Simulation summary

MnFe3Pt2Ni2 in No. 38 by LDA => net moment 1.66 μB per atom